Relaxed structures from a DFT study of interstitial H near the interface of SiO2 on the polar faces of 4H-SiC (model 3)

They can include metastable forms and reference structures, such as a clean host or a free molecule. Learned potentials proposed many of the starting structures, and made any amorphous part.

A periodic cell (C91H9O62Si119, charge +1), relaxed in r2SCAN:
281
Lattice="11.0972 0 0 -0.4268 11.089 0 -0.2774 0.1456 26.3739" pbc="T T T"
C 4.129 4.498 0.6
C 3.28 7.483 0.577
C 0.046 0.058 0.73
C 8.034 0.793 0.657
C 5.033 1.528 0.693
C 10.136 3.017 0.715
C 7.138 3.764 0.671
C 1.16 5.223 0.733
C 6.32 6.713 0.747
C 5.511 9.648 0.666
C 1.969 2.192 0.753
C 9.305 5.973 0.771
C 0.342 8.175 0.78
C 8.525 8.99 0.815
C 2.423 10.41 0.834
Si 3.723 2.757 1.239
Si 9.779 1.272 1.269
Si 6.737 2.032 1.313
Si 0.732 3.503 1.333
Si 8.855 4.245 1.315
Si 5.853 4.984 1.304
Si 2.87 5.738 1.263
Si 8.036 7.201 1.341
Si 5.015 7.939 1.295
Si 4.191 10.891 1.286
Si -0.096 6.457 1.361
Si 2.037 8.656 1.37
Si 10.248 9.45 1.406
Si 7.178 10.19 1.359
Si 1.635 0.549 1.621
C 9.735 1.276 3.186
C 6.732 2.021 3.192
C 3.728 2.761 3.16
C 0.752 3.499 3.221
C 8.86 4.238 3.203
C 5.864 4.981 3.186
C 2.889 5.73 3.17
C -0.092 6.459 3.24
C 8.023 7.216 3.218
C 5.014 7.941 3.186
C 7.172 10.162 3.224
C 4.174 10.888 3.192
C 2.045 8.665 3.251
C 10.183 9.426 3.272
C 1.619 0.542 3.404
Si 6.307 0.297 3.845
Si 8.445 2.51 3.832
Si 5.441 3.256 3.819
Si 2.463 4.001 3.826
Si 7.581 5.473 3.833
Si 4.588 6.214 3.828
Si 6.728 8.431 3.842
Si 3.35 1.048 3.885
Si 0.316 1.794 3.903
Si 10.571 4.736 3.857
Si 1.616 6.942 3.867
Si 9.733 7.695 3.875
Si 3.748 9.167 3.858
Si 0.775 9.884 3.943
Si 8.885 10.653 3.867
C 6.307 0.291 5.733
C 8.443 2.51 5.726
C 5.448 3.253 5.713
C 2.467 3.998 5.726
C 10.577 4.737 5.747
C 7.583 5.473 5.725
C 4.592 6.214 5.721
C 6.727 8.425 5.732
C 3.745 9.17 5.749
C 3.334 1.042 5.766
C 0.325 1.785 5.778
C 1.616 6.948 5.756
C 9.725 7.693 5.761
C 0.766 9.898 5.811
C 8.874 10.645 5.755
Si 6.729 2.019 6.348
Si 5.871 4.981 6.348
Si 1.615 0.55 6.404
Si 9.718 1.282 6.382
Si 3.746 2.771 6.368
Si 0.762 3.511 6.384
Si 8.869 4.241 6.355
Si 2.892 5.718 6.374
Si -0.091 6.462 6.387
Si 8.013 7.197 6.365
Si 5.019 7.933 6.369
Si 2.046 8.666 6.409
Si 10.148 9.412 6.41
Si 7.162 10.145 6.368
Si 4.177 10.89 6.382
C 6.725 2.014 8.228
C 3.738 2.768 8.247
C 8.876 4.243 8.234
C 5.867 4.981 8.231
C 8.018 7.198 8.246
C 1.609 0.55 8.294
C 9.72 1.275 8.254
C 0.766 3.509 8.27
C 2.887 5.72 8.262
C -0.086 6.47 8.274
C 5.015 7.928 8.255
C 2.04 8.67 8.294
C 10.149 9.415 8.298
C 7.161 10.136 8.253
C 4.167 10.887 8.26
Si 7.16 3.748 8.835
Si 10.993 0.053 8.93
Si 8.012 0.777 8.862
Si 5.008 1.532 8.872
Si 2.045 2.278 8.919
Si 10.15 2.999 8.875
Si 4.157 4.485 8.887
Si 1.184 5.234 8.912
Si 9.303 5.974 8.88
Si 6.312 6.707 8.868
Si 3.311 7.434 8.921
Si 0.334 8.191 8.944
Si 8.447 8.91 8.919
Si 5.449 9.652 8.883
Si 2.461 10.397 8.917
C 8.004 0.764 10.733
C 7.163 3.749 10.698
C 6.319 6.709 10.745
C -0.112 0.06 10.84
C 4.996 1.529 10.755
C 2.047 2.283 10.826
C 10.15 2.987 10.753
C 4.148 4.484 10.78
C 1.177 5.236 10.81
C 9.319 5.977 10.765
C 3.3 7.428 10.83
C 8.457 8.899 10.831
C 5.444 9.645 10.767
C 2.455 10.401 10.81
C 0.338 8.204 10.864
Si 6.724 2.016 11.285
Si 8.881 4.241 11.312
Si 5.876 4.98 11.309
Si 1.607 0.554 11.441
Si 9.668 1.287 11.428
Si 0.741 3.511 11.413
Si 8.025 7.154 11.437
Si 5.025 7.914 11.391
Si 7.156 10.132 11.386
Si 4.171 10.885 11.391
Si 3.762 2.774 11.468
Si 2.873 5.697 11.474
Si -0.085 6.474 11.463
Si 2.051 8.692 11.493
Si 10.151 9.432 11.515
C 6.717 1.994 13.096
C 8.906 4.251 13.134
C 5.858 4.984 13.126
C 1.607 0.586 13.325
C 0.71 3.516 13.295
C 5.028 7.88 13.265
C 7.141 10.106 13.261
C 4.188 10.879 13.274
C 9.614 1.296 13.355
C 2.865 5.675 13.434
C -0.062 6.485 13.384
C 8.028 7.108 13.365
C 2.08 8.719 13.432
C 3.793 2.779 13.451
C 10.156 9.457 13.479
Si 6.321 0.328 13.766
Si 0.24 1.793 13.846
Si 6.74 8.349 13.845
Si 3.362 1.022 13.919
Si 8.285 2.651 13.862
Si 5.649 3.298 13.893
Si 10.515 4.758 13.884
Si 7.538 5.264 13.884
Si 4.632 6.138 13.859
Si 2.39 3.914 14.043
Si 1.65 6.992 14.034
Si 9.716 7.681 14.018
Si 3.853 9.158 13.965
Si 8.779 10.656 13.995
Si 0.806 9.991 14.069
C 7.165 3.727 15.112
O 6.43 0.533 15.386
O 3.424 0.842 15.545
O 0.092 1.867 15.461
O 10.214 4.828 15.52
O 4.842 5.938 15.474
H 9.703 7.648 15.502
O 6.7 8.246 15.473
O 4.218 9.135 15.603
O 8.455 10.664 15.633
O 2.051 3.641 15.682
O 1.768 7.184 15.677
O 1.011 10.24 15.719
H 7.172 3.721 16.198
Si 7.1 11.081 16.438
Si 1.017 2.648 16.524
Si 5.542 8.733 16.495
Si 2.396 0.167 16.592
Si 10.511 4.879 17.101
Si 4.699 6.036 17.066
Si 1.86 6.745 17.228
O 1.706 1.446 17.345
O 6.296 9.938 17.287
O 7.894 1.198 17.435
O 0.009 3.432 17.522
O 0.568 5.888 17.525
O 3.167 5.854 17.499
O 5.203 7.519 17.513
O 5.503 4.841 17.783
O 2.719 10.526 17.815
O 9.311 5.481 18.026
O 1.839 7.845 18.422
Si 7.589 1.651 18.924
O 7.037 3.164 19.013
Si 5.716 4.081 19.184
Si 9.637 6.255 19.435
Si 2.577 10.527 19.422
O 10.51 7.644 19.456
O 4.465 3.154 19.625
O 6.531 0.661 19.67
O 8.998 1.576 19.737
Si 0.926 8.205 19.716
O 1.157 9.818 19.849
O 3.835 9.62 19.926
O 8.197 6.676 20.036
O 3.056 0.927 20.077
O 5.979 5.201 20.322
O 10.432 5.155 20.345
O 5.892 7.868 20.483
Si 3.849 2.165 20.761
Si 6.762 6.536 20.755
Si 4.784 8.921 21.025
O 1.365 7.616 21.178
Si 6.281 0.581 21.278
Si 9.049 1.67 21.331
O 5.038 1.524 21.668
O 5.616 10.134 21.743
O 2.933 3.03 21.768
O 9.456 3.135 21.812
Si 10.375 4.463 21.797
O 10.132 0.612 21.947
O 7.626 1.194 21.96
O 3.837 8.107 22.041
O 2.809 5.682 22.081
O 7.077 6.383 22.348
Si 2.487 7.258 22.292
O 0.703 4.133 22.447
H 9.015 9.136 22.416
Si 2.309 4.242 22.626
O 9.609 5.501 22.754
O 8.803 9.623 23.227
Si 8.225 5.958 23.386
Si 9.577 11.175 23.441
O 2.027 7.579 23.852
O -0.081 11.072 24.098
O 2.705 4.189 24.21
O 8.699 7.294 24.177
O 8.989 0.743 24.445
O 7.723 4.966 24.518
O 6.437 8.643 24.495
Si 8.02 8.674 24.486
O 7.219 2.458 24.636
O 5.271 4.087 24.608
O 4.098 6.395 24.748
O 3.956 9.105 24.669
O 5.936 11.123 24.654
Si 3.176 7.715 25.048
Si 3.921 4.812 25.11
Si 7.563 1.005 25.198
Si 6.753 3.877 25.204
Si 5.351 9.7 25.197
Si 0.862 0.41 25.581
O 1.386 1.98 25.697
O 8.584 9.418 25.761
O 1.766 10.548 25.775
H 4.752 1.661 25.967
H 9.896 3.193 25.991
H 0.832 5.359 26.008
H 6.048 6.841 26.026
H 9.069 6.117 26.056
H 0.071 8.331 26.056

A periodic cell (C91H9O62Si119, charge -1), relaxed in r2SCAN:
281
Lattice="11.0972 0 0 -0.4268 11.089 0 -0.2774 0.1456 26.3739" pbc="T T T"
C 4.132 4.491 0.584
C 3.28 7.48 0.57
C 0.045 0.045 0.738
C 8.041 0.776 0.662
C 5.037 1.518 0.688
C 1.965 2.178 0.74
C 10.135 3.005 0.721
C 7.144 3.752 0.676
C 1.16 5.216 0.733
C 5.513 9.635 0.666
C 9.304 5.96 0.793
C 6.319 6.7 0.753
C 0.339 8.167 0.783
C 8.515 8.969 0.819
C 2.422 10.405 0.834
Si 3.724 2.749 1.216
Si 2.875 5.736 1.244
Si 9.777 1.255 1.263
Si 6.747 2.016 1.298
Si 0.732 3.493 1.323
Si 8.855 4.235 1.315
Si 5.856 4.972 1.291
Si 8.034 7.195 1.341
Si 5.014 7.932 1.285
Si 4.197 10.876 1.27
Si -0.098 6.451 1.359
Si 2.038 8.65 1.359
Si 10.235 9.44 1.396
Si 7.179 10.174 1.358
Si 1.631 0.538 1.608
C 9.736 1.272 3.193
C 6.734 2.015 3.192
C 3.729 2.758 3.152
C 0.753 3.495 3.22
C 8.861 4.232 3.211
C 5.865 4.976 3.186
C 2.891 5.727 3.165
C -0.09 6.456 3.245
C 8.022 7.211 3.227
C 5.015 7.936 3.189
C 7.171 10.158 3.233
C 4.176 10.884 3.19
C 2.046 8.662 3.251
C 10.184 9.422 3.277
C 1.621 0.54 3.4
Si 6.308 0.294 3.841
Si 8.446 2.505 3.83
Si 5.444 3.252 3.81
Si 2.466 3.999 3.816
Si 7.582 5.47 3.832
Si 4.59 6.212 3.821
Si 6.728 8.428 3.842
Si 3.351 1.045 3.874
Si 0.318 1.79 3.898
Si 10.572 4.733 3.854
Si 1.618 6.941 3.862
Si 9.732 7.693 3.873
Si 3.749 9.165 3.852
Si 0.774 9.883 3.937
Si 8.886 10.649 3.865
C 6.309 0.294 5.736
C 8.444 2.511 5.731
C 5.45 3.256 5.713
C 2.469 4 5.724
C 10.579 4.739 5.75
C 7.584 5.475 5.73
C 4.593 6.217 5.722
C 6.728 8.428 5.738
C 3.337 1.045 5.764
C 0.327 1.788 5.779
C 1.618 6.951 5.757
C 9.726 7.695 5.766
C 3.747 9.173 5.75
C 0.768 9.901 5.812
C 8.876 10.647 5.76
Si 6.732 2.022 6.348
Si 5.872 4.985 6.346
Si 1.618 0.554 6.401
Si 9.72 1.284 6.382
Si 3.749 2.775 6.364
Si 0.765 3.515 6.381
Si 8.87 4.244 6.356
Si 2.894 5.721 6.372
Si -0.088 6.465 6.386
Si 8.014 7.201 6.368
Si 5.021 7.936 6.369
Si 2.048 8.669 6.407
Si 10.15 9.415 6.412
Si 7.164 10.149 6.37
Si 4.179 10.894 6.379
C 6.729 2.023 8.23
C 3.742 2.777 8.246
C 8.877 4.252 8.239
C 5.868 4.991 8.232
C 1.612 0.558 8.293
C 9.724 1.283 8.258
C 0.768 3.518 8.27
C 2.889 5.728 8.263
C -0.084 6.479 8.277
C 8.02 7.208 8.253
C 5.018 7.937 8.258
C 2.042 8.678 8.297
C 10.152 9.423 8.303
C 7.165 10.145 8.259
C 4.172 10.895 8.26
Si 7.158 3.759 8.838
Si 10.996 0.062 8.935
Si 8.016 0.787 8.869
Si 5.012 1.541 8.871
Si 2.048 2.287 8.917
Si 10.153 3.007 8.877
Si 4.159 4.495 8.89
Si 1.186 5.244 8.915
Si 9.306 5.986 8.885
Si 6.314 6.716 8.874
Si 3.314 7.443 8.924
Si 8.45 8.921 8.928
Si 5.453 9.661 8.889
Si 2.466 10.408 8.916
Si 0.335 8.199 8.951
C 8.011 0.78 10.743
C 7.156 3.767 10.7
C -0.108 0.073 10.846
C 5.003 1.544 10.751
C 2.051 2.297 10.821
C 10.152 3.002 10.754
C 4.149 4.502 10.783
C 1.178 5.251 10.814
C 9.321 5.994 10.769
C 6.321 6.724 10.753
C 3.305 7.444 10.829
C 8.46 8.916 10.843
C 5.452 9.658 10.774
C 2.465 10.419 10.804
C 0.34 8.216 10.873
Si 6.726 2.033 11.292
Si 8.876 4.255 11.306
Si 5.871 5 11.329
Si 1.615 0.569 11.442
Si 9.676 1.304 11.442
Si 0.746 3.523 11.415
Si 8.027 7.169 11.449
Si 5.027 7.928 11.403
Si 7.161 10.149 11.406
Si 4.182 10.904 11.395
Si 3.768 2.789 11.467
Si 2.872 5.717 11.483
Si -0.084 6.484 11.482
Si 2.058 8.713 11.49
Si 10.156 9.447 11.532
C 6.721 2.018 13.1
C 8.893 4.268 13.115
C 5.846 5.016 13.152
C 1.619 0.604 13.318
C 0.72 3.529 13.289
C 5.031 7.899 13.275
C 7.149 10.13 13.284
C 4.207 10.907 13.273
C 9.627 1.321 13.372
C 3.801 2.798 13.433
C 2.857 5.703 13.431
C -0.065 6.491 13.411
C 8.029 7.128 13.373
C 2.091 8.751 13.402
C 10.163 9.475 13.497
Si 6.335 0.359 13.798
Si 3.372 1.043 13.916
Si 0.262 1.81 13.86
Si 8.287 2.677 13.87
Si 5.649 3.32 13.901
Si 10.503 4.744 13.886
Si 7.538 5.282 13.892
Si 4.61 6.167 13.901
Si 6.741 8.369 13.867
Si 2.405 3.937 14.033
Si 9.716 7.695 14.038
Si 3.861 9.188 13.964
Si 8.789 10.683 14.026
Si 1.653 7.038 14.051
Si 0.827 10.011 14.076
C 7.164 3.748 15.118
O 6.484 0.613 15.411
O 3.456 0.857 15.531
O 0.169 1.873 15.473
O 10.114 4.639 15.482
O 4.718 5.99 15.525
H 9.687 7.656 15.518
O 6.7 8.263 15.49
O 1.812 7.371 15.646
O 4.249 9.203 15.585
O 2.132 3.641 15.661
O 1.053 10.265 15.71
O 8.473 10.723 15.66
H 7.18 3.747 16.204
Si 1.12 2.647 16.53
Si 5.548 8.788 16.512
Si 7.132 11.153 16.497
Si 2.464 0.154 16.611
Si 10.498 4.806 17.051
O 0.444 5.973 17.146
Si 4.542 6.154 17.129
Si 1.662 6.974 17.234
O 6.313 9.989 17.287
O 1.791 1.443 17.351
O 7.94 1.215 17.549
O 0.166 3.462 17.53
O 5.181 7.597 17.527
O 3.012 6.139 17.598
O 5.314 4.939 17.841
O 2.817 10.508 17.789
O 9.272 5.177 18.021
O 1.396 8.096 18.33
O 6.923 3.22 18.94
Si 7.558 1.738 19.02
Si 5.612 4.135 19.206
Si 2.75 10.458 19.422
Si 9.565 5.868 19.493
O -0.457 6.996 19.49
O 4.388 3.18 19.616
O 6.524 0.714 19.749
O 4.08 9.56 19.75
Si 0.524 8.387 19.801
O 8.909 1.796 19.916
H 10.389 9.21 19.879
O 3.263 0.884 20.042
O 8.121 6.412 19.999
O 1.451 9.827 20.044
O 10.145 4.628 20.394
O 5.849 5.185 20.411
O 5.958 7.834 20.631
Si 3.867 2.174 20.778
Si 6.759 6.451 20.838
Si 4.783 8.881 21.025
O 1.127 7.702 21.257
Si 6.234 0.573 21.355
Si 8.991 1.644 21.517
O 5.068 1.626 21.733
O 2.907 3.041 21.749
O 5.476 10.145 21.808
O 3.704 8.107 21.938
O 10.108 0.572 21.977
Si 10.289 4.298 21.95
O 7.58 1.083 22.087
O 2.632 5.716 22.077
Si 2.311 7.318 22.242
O 9.328 3.032 22.253
O 7.122 6.27 22.415
O 0.663 4.001 22.52
Si 2.259 4.24 22.613
O 9.698 5.54 22.788
O 8.76 9.577 23.267
Si 8.304 5.943 23.448
Si 9.518 11 23.43
O 1.994 7.611 23.867
O -0.11 10.995 24.107
O 2.74 4.183 24.187
O 8.674 7.233 24.332
Si 8.07 8.697 24.428
O 9.051 0.778 24.467
O 7.858 4.855 24.537
O 6.463 8.587 24.533
O 5.325 4.16 24.601
O 7.142 2.401 24.67
O 4.091 6.411 24.742
O 3.97 9.106 24.664
O 5.973 11.08 24.666
Si 3.163 7.729 25.012
Si 3.94 4.827 25.078
Si 7.612 0.964 25.175
Si 6.79 3.859 25.195
Si 5.394 9.654 25.178
Si 0.83 0.384 25.549
O 1.366 1.961 25.695
O 8.555 9.406 25.794
O 1.758 10.546 25.784
H 4.772 1.645 25.963
H 9.888 3.177 25.996
H 0.826 5.357 26.008
H 6.062 6.846 26.032
H 9.057 6.123 26.079
H 0.062 8.323 26.058

A periodic cell (C91H9O62Si119, net moment 1 μB), relaxed in r2SCAN:
281
Lattice="11.0972 0 0 -0.4268 11.089 0 -0.2774 0.1456 26.3739" pbc="T T T"
C 4.141 4.492 0.609
C 3.331 7.477 0.611
C 0.058 0.042 0.734
C 8.055 0.785 0.666
C 5.053 1.52 0.693
C 1.993 2.156 0.726
C 10.155 3.002 0.716
C 7.145 3.752 0.678
C 1.191 5.209 0.736
C 5.543 9.643 0.682
C 9.325 5.957 0.777
C 6.341 6.704 0.76
C 0.366 8.163 0.77
C 8.537 8.974 0.806
C 2.448 10.421 0.809
Si 3.749 2.757 1.233
Si 9.783 1.258 1.268
Si 6.76 2.022 1.307
Si 0.739 3.5 1.334
Si 8.861 4.237 1.305
Si 5.866 4.979 1.299
Si 2.899 5.74 1.273
Si 8.053 7.196 1.33
Si 5.044 7.936 1.307
Si 4.23 10.878 1.28
Si -0.08 6.446 1.354
Si 2.059 8.631 1.361
Si 10.25 9.428 1.393
Si 7.201 10.18 1.362
Si 1.621 0.527 1.624
C 9.753 1.267 3.191
C 6.748 2.012 3.196
C 3.742 2.751 3.159
C 0.771 3.487 3.218
C 8.876 4.228 3.202
C 5.88 4.973 3.191
C 2.907 5.723 3.182
C -0.073 6.452 3.238
C 8.042 7.208 3.219
C 5.04 7.935 3.203
C 2.064 8.665 3.246
C 7.192 10.155 3.236
C 4.191 10.881 3.193
C 10.202 9.417 3.271
C 1.634 0.534 3.404
Si 6.325 0.289 3.845
Si 8.458 2.502 3.83
Si 5.459 3.249 3.816
Si 2.482 3.995 3.827
Si 7.596 5.468 3.83
Si 4.608 6.21 3.832
Si 6.749 8.424 3.846
Si 3.368 1.04 3.88
Si 0.327 1.786 3.903
Si 10.583 4.73 3.852
Si 1.633 6.936 3.865
Si 9.746 7.687 3.871
Si 3.77 9.161 3.857
Si 0.787 9.874 3.942
Si 8.9 10.643 3.867
C 6.321 0.285 5.737
C 8.456 2.503 5.727
C 5.461 3.247 5.714
C 2.481 3.991 5.728
C 10.592 4.731 5.744
C 7.598 5.467 5.725
C 4.608 6.209 5.726
C 6.744 8.42 5.738
C 3.348 1.036 5.764
C 0.339 1.779 5.778
C 1.631 6.945 5.755
C 9.739 7.687 5.76
C 3.759 9.165 5.75
C 0.78 9.893 5.811
C 8.89 10.639 5.758
Si 6.742 2.013 6.348
Si 5.886 4.976 6.346
Si 1.63 0.545 6.403
Si 9.731 1.276 6.382
Si 3.761 2.764 6.367
Si 0.777 3.505 6.382
Si 8.882 4.234 6.352
Si 2.908 5.713 6.371
Si -0.076 6.457 6.383
Si 8.027 7.192 6.365
Si 5.035 7.928 6.369
Si 2.062 8.662 6.408
Si 10.162 9.406 6.41
Si 7.176 10.14 6.37
Si 4.191 10.885 6.381
C 6.736 2.011 8.228
C 3.75 2.763 8.245
C 8.886 4.238 8.23
C 5.88 4.977 8.229
C 8.029 7.195 8.246
C 1.621 0.547 8.292
C 9.732 1.272 8.254
C 0.776 3.504 8.267
C 2.9 5.716 8.258
C -0.075 6.467 8.27
C 5.027 7.926 8.255
C 2.052 8.668 8.292
C 10.16 9.412 8.296
C 7.173 10.132 8.255
C 4.179 10.884 8.26
Si 7.171 3.745 8.837
Si -0.093 0.049 8.931
Si 8.023 0.774 8.863
Si 5.019 1.528 8.874
Si 2.056 2.275 8.919
Si 10.161 2.996 8.874
Si 4.171 4.479 8.884
Si 1.196 5.23 8.906
Si 9.312 5.97 8.876
Si 6.323 6.704 8.869
Si 3.323 7.431 8.919
Si 0.345 8.189 8.942
Si 8.459 8.907 8.921
Si 5.46 9.649 8.886
Si 2.474 10.395 8.916
C 8.012 0.763 10.732
C 7.171 3.748 10.699
C 6.327 6.707 10.745
C -0.103 0.059 10.838
C 5.004 1.527 10.755
C 2.055 2.283 10.824
C 10.157 2.986 10.75
C 4.16 4.479 10.771
C 1.185 5.234 10.798
C 9.322 5.974 10.754
C 3.31 7.426 10.823
C 8.466 8.898 10.832
C 5.453 9.643 10.769
C 2.466 10.403 10.805
C 0.346 8.204 10.856
Si 6.731 2.015 11.289
Si 8.888 4.24 11.315
Si 5.883 4.98 11.315
Si 1.617 0.555 11.443
Si 9.675 1.286 11.428
Si 0.747 3.513 11.413
Si -0.085 6.469 11.444
Si 8.032 7.152 11.438
Si 5.031 7.912 11.395
Si 7.164 10.132 11.391
Si 4.18 10.884 11.398
Si 3.77 2.774 11.472
Si 2.885 5.69 11.46
Si 2.06 8.695 11.485
Si 10.16 9.433 11.519
C 6.722 1.996 13.096
C 8.909 4.251 13.136
C 5.86 4.987 13.133
C 1.615 0.589 13.322
C 9.619 1.297 13.346
C 0.711 3.519 13.289
C -0.071 6.48 13.342
C 5.035 7.877 13.265
C 7.148 10.109 13.261
C 4.194 10.878 13.28
C 3.798 2.781 13.45
C 2.874 5.665 13.397
C 8.035 7.108 13.361
C 2.088 8.719 13.41
C 10.165 9.461 13.481
Si 6.328 0.33 13.776
Si 0.244 1.795 13.84
Si 6.747 8.351 13.845
Si 3.367 1.025 13.929
Si 8.289 2.651 13.866
Si 5.653 3.299 13.899
Si 10.515 4.764 13.896
Si 7.542 5.264 13.89
Si 4.628 6.138 13.874
Si 2.388 3.916 14.043
Si 1.643 6.975 13.954
Si 9.727 7.681 14.01
Si 3.86 9.153 13.971
Si 8.784 10.663 14.005
Si 0.821 9.993 14.078
C 7.169 3.727 15.117
O 6.445 0.554 15.388
O 0.078 1.876 15.446
O 3.431 0.861 15.549
O 10.212 4.865 15.525
O 4.806 5.944 15.49
H 9.725 7.639 15.491
O 6.717 8.258 15.466
O 1.714 7.097 15.565
O 4.23 9.124 15.604
O 8.46 10.698 15.636
O 2.035 3.651 15.674
O 1.045 10.254 15.714
H 7.171 3.718 16.203
Si 0.988 2.662 16.523
Si 5.565 8.743 16.503
Si 7.107 11.111 16.461
Si 2.411 0.188 16.617
Si 10.499 4.899 17.129
Si 4.68 6.078 17.098
Si 1.796 6.808 17.137
O 1.685 1.466 17.331
O 6.307 9.953 17.28
O 7.875 1.207 17.479
O -0.05 3.419 17.504
O 0.623 5.825 17.527
O 3.146 6.039 17.53
O 5.276 7.529 17.519
O 5.427 4.853 17.814
O 2.753 10.619 17.854
O 9.316 5.516 18.05
O 1.563 8.135 17.988
Si 7.538 1.647 18.979
O 6.974 3.159 19.005
Si 5.674 4.098 19.224
O 10.489 7.66 19.43
Si 9.569 6.317 19.479
Si 0.942 8.219 19.499
Si 2.548 10.565 19.468
O 6.477 0.653 19.713
O 4.418 3.174 19.651
O 8.936 1.582 19.795
O 1.13 9.825 19.821
O 3.805 9.654 19.938
O 8.092 6.766 19.976
O 2.999 0.965 20.141
O 5.977 5.205 20.356
O 10.291 5.208 20.441
O 1.838 7.357 20.489
O 5.697 7.821 20.655
Si 3.805 2.21 20.815
Si 6.71 6.577 20.804
Si 4.59 8.918 21.151
Si 6.213 0.556 21.328
Si 8.989 1.664 21.399
O 5.006 1.564 21.7
O 2.931 3.129 21.81
O 9.284 3.176 21.835
O 5.47 10.14 21.823
Si 10.283 4.445 21.864
O 10.127 0.688 22.002
O 7.573 1.137 22.011
O 2.509 5.782 22.214
Si 2.092 7.395 22.217
O 3.525 8.267 22.157
H 0.725 7.992 22.349
O 7.137 6.396 22.363
O 0.606 3.986 22.458
Si 2.192 4.293 22.664
O 9.631 5.461 22.92
O 8.777 9.636 23.247
Si 9.528 11.059 23.422
Si 8.238 6.003 23.458
O 1.983 7.501 24.076
O -0.092 11.027 24.097
O 2.652 4.197 24.253
O 8.697 7.285 24.314
Si 8.098 8.747 24.413
O 9.075 0.805 24.486
O 6.495 8.641 24.529
O 5.223 3.982 24.639
O 7.634 5.009 24.555
O 7.248 2.459 24.658
O 3.995 9.094 24.73
O 5.972 11.128 24.684
O 4.197 6.373 24.793
Si 3.222 7.679 25.047
Si 3.909 4.802 25.093
Si 7.628 0.998 25.179
Si 6.729 3.863 25.196
Si 5.412 9.679 25.188
Si 0.822 0.385 25.548
O 1.414 1.954 25.716
O 8.589 9.437 25.791
O 1.801 10.611 25.794
H 4.781 1.65 25.969
H 9.909 3.173 25.991
H 0.874 5.362 26.011
H 6.069 6.849 26.039
H 0.102 8.304 26.045
H 9.08 6.126 26.062
